Tb-Cu-In compound TbCu₄In (No. 216), Sc atom occupying a Tb lattice site, 1 in every 4 substituted by r2SCAN -> density of states within about 0.4 eV of the Fermi level 0.273 states/eV per atom, spin polarisation near the Fermi level -35.27 %, net spin moment of the cell 18.1 μB, largest spin moment on one atom 5.853 μB
AlB2-type VB2 (P6/mmm), Al substituting for V, 1 in 8 by r2SCAN -> density of states within about 0.4 eV of the Fermi level 0.366 states/eV per atom
Mn-Au compound MnAu₇ (No. 12), Mo atom occupying a Mn lattice site, 1 in every 4 substituted by LDA -> density of states within about 0.4 eV of the Fermi level 0.402 states/eV per atom, spin polarisation near the Fermi level -14.08 %, net spin moment of the cell 13.52 μB, largest spin moment on one atom 3.877 μB
Pt2PdSi4 (R-3m), neutral N interstitial, 28-atom cell by r2SCAN -> density of states within about 0.4 eV of the Fermi level 0.306 states/eV per atom
V-Al compound V₃Al (No. 223), In atom occupying an Al lattice site, 1 in every 8 substituted by TPSS -> density of states within about 0.4 eV of the Fermi level 1.434 states/eV per atom
W7Mo5 (Cmmm), neutral W vacancy (site 3 of 3), 24-atom cell by r2SCAN+SOC -> density of states within about 0.4 eV of the Fermi level 0.541 states/eV per atom
Mo-W-Pt-Pd compound MoWPt₂Pd₂ (No. 25) by PBEsol -> density of states within about 0.4 eV of the Fermi level 0.573 states/eV per atom
Sc₄AuSe₃ (scandium gold selenide) (No. 13) by HLE17 -> density of states within about 0.4 eV of the Fermi level 0.695 states/eV per atom
Ni-Au-Zn compound NiAu₂Zn (No. 123), neutral Ni antisite on the Au site, 32-atom simulation cell by r2SCAN -> density of states within about 0.4 eV of the Fermi level 0.502 states/eV per atom
Ca-Au-Ga compound Ca₄AuGa₃ (No. 25), neutral missing Ca atom (next to 4 Au and 3 Ga), 32-atom simulation cell by r2SCAN+rVV10+SOC -> density of states within about 0.4 eV of the Fermi level 0.523 states/eV per atom
CaCuAsF (P4/nmm) by PBEsol -> density of states within about 0.4 eV of the Fermi level 0.386 states/eV per atom
La-Sc-Al compound LaScAl₂ (No. 123), Zn atom occupying an Al lattice site, 25% Zn-doped by PBEsol -> density of states within about 0.4 eV of the Fermi level 0.654 states/eV per atom
hR24-WB₃, P atom occupying a B lattice site, 1 in every 24 substituted by LAK -> density of states within about 0.4 eV of the Fermi level 0.142 states/eV per atom
Sc₄BiSe₃ (scandium bismuth selenide) (No. 47), neutral Sc antisite on the Bi site, 32-atom simulation cell by BEEF-vdW -> density of states within about 0.4 eV of the Fermi level 0.719 states/eV per atom
Mg-Bi compound MgBi₂ (No. 12), neutral Bi antisite on the Mg site, 36-atom simulation cell by r2SCAN+SOC (remark: doubtful: the cells may differ in a second way, such as a distortion that only some of them made, so their differences needn't come from the stated change) -> density of states within about 0.4 eV of the Fermi level 0.438 states/eV per atom
Lu₄CO₃ (No. 221) by PBEsol -> density of states within about 0.4 eV of the Fermi level 0.257 states/eV per atom
Sr3NbAl2O9 (P-3m1), La substituting for Sr (site 2 of 2), 16.7% La by HSE12s -> density of states within about 0.4 eV of the Fermi level 0.248 states/eV per atom
La-Rh-In compound LaRh₆In₅ (No. 65), neutral missing Rh atom (14-fold site), 36-atom simulation cell by HISS -> density of states within about 0.4 eV of the Fermi level 0.278 states/eV per atom
Pd-Ni-Cu-Sn compound Pd₄NiCuSn₂ (No. 47) by MS1 -> density of states within about 0.4 eV of the Fermi level 0.394 states/eV per atom
U-Co compound UCo₃ (No. 166) by PBEsol+SOC -> density of states within about 0.4 eV of the Fermi level 1.709 states/eV per atom
HfZrTiN3 (P-6m2), C substituting for N (next to 3 Hf, 2 N and 3 Ti), 1 in 24 by PBEsol -> density of states within about 0.4 eV of the Fermi level 0.276 states/eV per atom
FeMn₂S₄ (iron manganese sulfide) (No. 8) by r2SCAN-L -> density of states within about 0.4 eV of the Fermi level 0.534 states/eV per atom, largest spin moment on one atom 3.684 μB
VSe (vanadium selenide) (No. 194), Rh atom occupying a vanadium lattice site, 1 in every 18 substituted by r2SCAN (remark: not the ground state) -> density of states within about 0.4 eV of the Fermi level 0.217 states/eV per atom, spin polarisation near the Fermi level 70.30 %, net spin moment of the cell 52 μB, largest spin moment on one atom 2.639 μB
Np-Al compound NpAl₂ (No. 227) by HISS (remark: doubtful: the cells may be in different spin or electronic states, so their differences needn't come from the stated change) -> density of states within about 0.4 eV of the Fermi level 0.370 states/eV per atom, spin polarisation near the Fermi level 17.21 %, largest spin moment on one atom 3.951 μB; vs experiment: ordered moment 1.6 μB (MgCu2 type, for Np)